r2SCAN run on GeSiO4 (space group P21), +1% uniaxial strain along [100] finished: largest Ge–ligand distance in the first coordination shell = 1.738 Å, average strain perpendicular to the loading direction = 0.079 %
PBEsol run on GeSi5N8 (space group Pm), +3% biaxial strain in the (010) plane finished: largest Ge–ligand distance in the first coordination shell = 1.875 Å, (010) out-of-plane strain = -1.094 %
PBE run on Ni2GeSi (space group Pmn21), -2% uniaxial strain along [100] finished: largest Ge–ligand distance in the first coordination shell = 2.762 Å, average strain perpendicular to the loading direction = 0.885 %
PBEsol run on CrGe2S3 (space group Immm, #71) finished: largest Ge–ligand distance in the first coordination shell = 2.724 Å
PBE run on GeSi2O6 (space group C2), +3% uniaxial strain along [100] finished: largest Ge–ligand distance in the first coordination shell = 1.757 Å, average strain perpendicular to the loading direction = -0.559 %
r2SCAN run on RhGe (space group Pnma), +2.4% uniaxial strain along [100] (remark: doubtful) finished: largest Ge–ligand distance in the first coordination shell = 2.880 Å
PBE run on RuNiGeSi (space group P21/m), +1.5% biaxial strain in the (010) plane finished: largest Ge–ligand distance in the first coordination shell = 3.047 Å, (010) out-of-plane strain = -1.601 %
PBEsol run on ordered MgSn0.5Ge0.5O3 (space group Cm, #8), (100) biaxial strain, ε = -1% finished: largest Ge–ligand distance in the first coordination shell = 1.855 Å, (100) out-of-plane strain = 1.066 %
PBE run on PtNiGe2 (space group Pmc21, #26), (001) biaxial strain, ε = -1.6% finished: largest Ge–ligand distance in the first coordination shell = 2.950 Å, (001) out-of-plane strain = 1.916 %
r2SCAN run on Ge2Sb2Se5 (space group Cm), +1.6% biaxial strain in the (010) plane finished: largest Ge–ligand distance in the first coordination shell = 3.399 Å, (010) out-of-plane strain = -0.107 %
PBEsol run on HfMn3Fe3SiGe5 (space group P2, #3), (100) biaxial strain, ε = +1.6% finished: largest Ge–ligand distance in the first coordination shell = 3.172 Å, (100) out-of-plane strain = -0.853 %
PBEsol run on Ge9Si2C5 (space group Pm), at 4 GPa (remark: doubtful) finished: largest Ge–ligand distance in the first coordination shell = 3.000 Å
r2SCAN run on Sn3GeO8 (space group Immm), +1% biaxial strain in the (100) plane finished: largest Ge–ligand distance in the first coordination shell = 1.990 Å, (100) out-of-plane strain = -0.640 %
PBE run on ordered Sn0.5Ge0.5Sc2Te4 (space group C222, #21), (001) biaxial strain, ε = +2% finished: largest Ge–ligand distance in the first coordination shell = 3.111 Å, (001) out-of-plane strain = -1.400 %
PBEsol run on HfGeO4 (space group Cmmm) finished: largest Ge–ligand distance in the first coordination shell = 1.954 Å
PBEsol run on GeSi7 (space group Cm), +2.4% biaxial strain in the (001) plane finished: largest Ge–ligand distance in the first coordination shell = 2.445 Å, (001) out-of-plane strain = -1.514 %